First-principles data

DSH predicts that C22H18N2O2S4 (P21/c) has a calculated band gap of 3.16 eV.